formula  space group  case  functional  remark  principal component of A(¹⁴N) with the smallest absolute value [MHz]  nitrogen-14 hyperfine interaction tensor eigenvalue with the middle absolute value [MHz]  ¹⁴N HFC tensor principal value of greatest magnitude [MHz]  core polarisation term of the ¹⁴N isotropic HFCC [MHz]
aluminum nitride  -  Mg dopant on an Al site neighboring a Mg dopant on an Al site, charge +1, spin 3/2, about C1 symmetry, nucleus: N with 3 Al at 1.86 to 1.89 Å and 1 Mg at 2.01 Å, 3.18 Å from the atom with the most spin  HSE06 hybrid DFT  -  -0.70  -1.23  9.20  -3.61
β-Si3N4  P63/m  Pd on Si's site, charge 0, spin 1, about C1 symmetry, nucleus: N with 2 Si at 1.69 Å and 1 Pd at 1.95 Å, 1.95 Å from the atom with the most spin  HSE06 hybrid DFT  the ground state is unsure  -0.28  1.88  16.2  -4.70